DFT results

Task: estimate the r²SCAN result for Sn₃Ge₃Si₅C (#8).
Answer: average distance between each Sn atom and its closest neighbour 2.378 angstrom and average distance between each Ge atom and its closest neighbour 2.267 angstrom